Relaxed structures from a DFT study of the reaction CoCp(CO)2* → Co(cyclo[CCHCHCHCH])(CO)2* + H* on Si-terminated CoSi2(111) precovered with 8.1 H per nm²

They can include metastable forms and reference structures, such as a clean host or a free molecule. Learned potentials proposed many of the starting structures, and made any amorphous part.

A slab (Co48H12Si96), relaxed in rev-vdW-DF2 with the first 72 atoms held:
156
Lattice="13.1029 0 0 -6.5515 11.3475 0 0 0 27.5" pbc="T T F"
Si 4.368 0 6
Si 10.919 0 6
Si 1.092 1.891 6
Si 7.643 1.891 6
Si -2.184 3.783 6
Si 4.368 3.783 6
Si 1.092 5.674 6
Si 7.643 5.674 6
Si -2.184 7.565 6
Si 4.368 7.565 6
Si -5.46 9.456 6
Si 1.092 9.456 6
Co 2.184 0 6.772
Co 8.735 0 6.772
Co -1.092 1.891 6.772
Co 5.46 1.891 6.772
Co 2.184 3.783 6.772
Co 8.735 3.783 6.772
Co -1.092 5.674 6.772
Co 5.459 5.674 6.772
Co -4.368 7.565 6.772
Co 2.184 7.565 6.772
Co -1.092 9.456 6.772
Co 5.459 9.456 6.772
Si 0 0 7.544
Si 6.551 0 7.544
Si 3.276 1.891 7.544
Si 9.827 1.891 7.544
Si 0 3.783 7.544
Si 6.551 3.783 7.544
Si -3.276 5.674 7.544
Si 3.276 5.674 7.544
Si 0 7.565 7.544
Si 6.551 7.565 7.544
Si -3.276 9.456 7.544
Si 3.276 9.456 7.544
Si 2.184 0 9.088
Si 8.735 0 9.088
Si -1.092 1.891 9.088
Si 5.46 1.891 9.088
Si 2.184 3.783 9.088
Si 8.735 3.783 9.088
Si -1.092 5.674 9.088
Si 5.459 5.674 9.088
Si -4.368 7.565 9.088
Si 2.184 7.565 9.088
Si -1.092 9.456 9.088
Si 5.459 9.456 9.088
Co 0 0 9.861
Co 6.551 0 9.861
Co 3.276 1.891 9.861
Co 9.827 1.891 9.861
Co 0 3.783 9.861
Co 6.551 3.783 9.861
Co -3.276 5.674 9.861
Co 3.276 5.674 9.861
Co 0 7.565 9.861
Co 6.551 7.565 9.861
Co -3.276 9.456 9.861
Co 3.276 9.456 9.861
Si 4.368 0 10.633
Si 10.919 0 10.633
Si 1.092 1.891 10.633
Si 7.643 1.891 10.633
Si -2.184 3.783 10.633
Si 4.368 3.783 10.633
Si 1.092 5.674 10.633
Si 7.643 5.674 10.633
Si -2.184 7.565 10.633
Si 4.368 7.565 10.633
Si -5.46 9.456 10.633
Si 1.092 9.456 10.633
Si 6.557 0.006 12.173
Si 3.281 1.893 12.181
Si 9.845 1.899 12.176
Si 0.017 3.784 12.165
Si 6.556 3.791 12.174
Si -3.267 5.686 12.175
Si 3.27 5.676 12.176
Si 0.002 7.57 12.175
Si 6.548 7.573 12.177
Si -3.277 9.448 12.166
Si 3.275 9.464 12.168
Si -6.55 11.344 12.176
Co 7.658 1.89 12.936
Co -2.17 3.799 12.937
Co 7.653 5.689 12.943
Co 4.363 7.561 12.946
Co -2.174 11.342 12.934
Co 10.93 0.009 12.959
Co 1.096 1.88 12.951
Co 4.365 3.794 12.952
Co 1.095 5.684 12.962
Co -2.175 7.564 12.97
Co 1.083 9.467 12.951
Co 7.64 9.46 12.961
Si 8.75 0.004 13.722
Si -1.082 1.901 13.714
Si 5.463 1.903 13.691
Si 2.184 3.779 13.715
Si 8.742 3.79 13.69
Si -1.077 5.676 13.739
Si 5.464 5.676 13.709
Si -4.369 7.575 13.729
Si 2.185 7.576 13.713
Si -1.094 9.458 13.727
Si 5.452 9.455 13.718
Si -4.358 11.344 13.709
Si 4.395 0.015 15.202
Si 10.965 0.035 15.248
Si 1.097 1.819 15.24
Si 7.669 1.859 15.213
Si 10.902 3.791 15.204
Si 1.135 5.699 15.247
Si 7.658 5.681 15.225
Si -2.173 7.535 15.239
Si 4.357 7.499 15.229
Si 1.055 9.478 15.22
Si 7.588 9.488 15.244
Si 4.336 3.809 15.256
Co 5.469 1.905 16.012
Co 8.731 3.784 16.019
Co -1.099 1.924 16.076
Co 2.141 3.756 16.056
Co 5.484 5.671 16.072
Co -4.362 7.586 16.123
Co 2.173 7.597 16.072
Co 5.427 9.426 16.071
Co -1.088 9.461 16.146
Co -4.328 11.326 16.072
Co 2.203 11.333 16.108
Co -1.092 5.677 16.154
Si 6.55 0.059 16.642
Si 3.316 1.901 16.592
Si 9.802 1.928 16.624
Si -0.002 3.773 16.599
Si 9.792 5.645 16.641
Si 0.009 7.569 16.616
Si 6.548 7.556 16.584
Si 3.275 9.448 16.591
Si -3.27 9.466 16.61
Si 6.583 3.745 16.656
Si 3.274 5.661 16.803
Si -6.551 11.346 16.802
H -0.718 2.518 17.518
H 1.459 3.735 17.51
H 5.832 5.064 17.506
H -3.994 8.235 17.547
H 2.549 8.201 17.512
H 4.718 9.43 17.514
H -3.993 10.718 17.521
H 2.572 10.682 17.535
H -0.69 4.99 17.558
H -1.867 9.464 17.558
H 3.257 5.659 18.309
H 6.555 11.338 18.307
